Q: What does r2SCAN+D3(BJ) give for a substitutional Y impurity at the Ca site (YCa) in dicalcium aluminate in Ima2, no. 46 (substituted fraction x = 1/8) (remark: doubtful: the result may have an error that comes from the set-up or the analysis)?
A: The maximum site-projected spin moment is 0.064 Bohr magnetons.

Task: estimate the HSE06 hybrid DFT result for orthorhombic YFeO3 in Pnma (remark: doubtful: the run may have ended in a false, metastable or unconverged electronic or spin state).
Answer: maximum site-projected spin moment 2.709 Bohr magnetons